When the transition state of the gas-phase protolysis Hf(CH3O)4 + CH3CH2OH → Hf(CH3CH2O)(CH3O)3 + CH3OH (singlet path) is calculated with ωB97X-D3(BJ), the bond-forming H···O distance is 1.23 angstrom and the H–O Mayer bond order (forming bond) is 0.44. We ran ωB97X-D3(BJ) on the transition state of the gas-phase protolysis Cu(dmap)2 + HN(CH3)2 → Cu(N(CH3)2)(dmap) + Hdmap (doublet path; Hdmap: 1-dimethylamino-2-propanol, dmap: 1-dimethylamino-2-propoxide) and found that its bond-forming H···O distance is 1.16 angstrom and its H–O Mayer bond order (forming bond) is 0.55. We ran ωB97X-D3(BJ) on the transition state of the gas-phase reaction Mo(MeCp)(CO)(NO) + SiF(OH)(OSiH3)2 → MoH(OSiF(OSiH3)2)(MeCp)(CO)(NO) (singlet path; second reactant: a molecular model of a silanol beside a fluoride; surface modeled: silica) and found that its distance between the H and O atoms of the bond being broken is 1.37 angstrom, its Mayer bond order of the scissile hydrogen–oxygen bond is 0.28, its bond-forming Mo···H distance is 1.75 angstrom, its Mo–H Mayer bond order (forming bond) is 0.46, its bond-forming Mo···O distance is 2.15 angstrom and its Mo–O Mayer bond order (forming bond) is 0.42. When the reactant complex of the gas-phase reaction Mo(MeCp)(CO)(NO) + Si(OH)(CH3)(OSiH3)2 → MoH(OSi(CH3)(OSiH3)2)(MeCp)(CO)(NO) (singlet; second reactant: a molecular model of a silanol beside a methyl; surface modeled: a low-k organosilicate) is calculated with ωB97X-D3(BJ), the length of the H–O bond that is cleaved in the reaction is 0.97 angstrom, the H–O Mayer BO (bond cleaved in the reaction) is 0.92, the distance between the Mo and H atoms that become bonded in the reaction is 3.89 angstrom, the Mayer bond order of the Mo–H bond formed in the reaction is 0.00, the distance between the Mo and O atoms that become bonded in the reaction is 4.17 angstrom and the Mayer bond order of the Mo–O bond formed in the reaction is 0.00. We ran ωB97X-D3(BJ) on the transition state for the gas-phase protolysis reaction SiI(OCH₃)₃ + HI → SiI₂(OCH₃)₂ + CH₃OH (singlet-state reaction) and found that its bond-forming H···O distance is 1.00 angstrom and its H–O Mayer bond order (forming bond) is 0.80. When the transition state for the gas-phase protolysis reaction Hf(CH₃O)₂(OH)₂ + H₂O → Hf(CH₃O)(OH)₃ + CH₃OH (singlet-state reaction) is calculated with ωB97X-D3(BJ), the bond-forming H···O distance is 1.17 angstrom and the H–O Mayer bond order (forming bond) is 0.51.